Simulation summary

Q: What does HSE06 give for Sn on In's site with added H near the interface of amorphous HfO2 on amorphous In3GaZn2O8 (1.5 Å into the amorphous In3GaZn2O8 from interface 1) (remark: one site in one model; not checked against measurements)?
A: The binding energy versus interstitial H 6.3 Å into amorphous In₃GaZn₂O₈, positive if bound, p-type limit with EF at the a-In₃GaZn₂O₈ VBM is 0.02 eV, the hydrogen binding energy with respect to interstitial H 6.3 Å into amorphous In₃GaZn₂O₈ (positive = bound), Fermi level in the middle of the amorphous In₃GaZn₂O₈ band gap is 0.02 eV and the energy to release H to an interstitial site 6.3 Å into amorphous In₃GaZn₂O₈, Fermi level at the CBM of amorphous In₃GaZn₂O₈ is 0.02 eV.